DFT results

ZrCo₂Si₂ [I4/mmm] / r²SCAN + SOC (remark: not checked against measurements) / ballistic conductance per area (across the (001) plane): 0.732 ×10¹⁵ S/m² / ballistic conductance per area (across the (100) plane): 0.494 ×10¹⁵ S/m² / ballistic conductance per area (across the (110) plane): 0.477 ×10¹⁵ S/m² / ballistic conductance per area (across the (101) plane): 0.532 ×10¹⁵ S/m² / ballistic conductance per area (across the (111) plane): 0.506 ×10¹⁵ S/m² / ballistic conductance per area (mean over all planes): 0.582 ×10¹⁵ S/m²
copper (Cu) [Fm3̄m], tensile axis ∥ [100], all other σij = 0 / r²SCAN (remark: past the first instability in r2SCAN) / volume change (at 35% tensile strain): 18.7 % / volume change (at 37.5% tensile strain): 20.5 % / volume change (at 40% tensile strain): 22.5 % / volume change (at 42.5% tensile strain): 24.2 % / volume change (at 45% tensile strain): 26.3 %